DFT results

LAK run on Ruddlesden-Popper Sr2TiO4, -2% biaxial strain in the (110) plane (remark: doubtful) finished: hole effective mass (harmonic mean over directions) = 1.560 m0
DFT (PBE) run on Mg2CdHgTe4 [Cm] finished: hole effective mass (harmonic mean over directions) = 0.248 m0
DFT-LDA run on Rb2GeSe3 [C2/m], +1.5% biaxial strain in the (001) plane finished: hole effective mass (harmonic mean over directions) = 1.708 m0
DFT (PBEsol) run on AlGe2TaO6 [P4/mmm] (remark: doubtful) finished: hole effective mass (harmonic mean over directions) = 0.434 m0
DFT (PBE) run on Zr3GeO8 [I-42m] finished: hole effective mass (harmonic mean over directions) = 2.012 m0
r2SCAN meta-GGA run on GeO2 [Pccn] finished: hole effective mass (harmonic mean over directions) = 2.810 m0
BLYP run on Al2Te3 [R3], +3% shear strain between [1-100] and [0001] (remark: doubtful) finished: hole effective mass (harmonic mean over directions) = 0.503 m0
DFT (PBEsol) run on Mg2ZnO3 [C2/m], -3% biaxial strain in the (001) plane (remark: doubtful) finished: hole effective mass (harmonic mean over directions) = 1.465 m0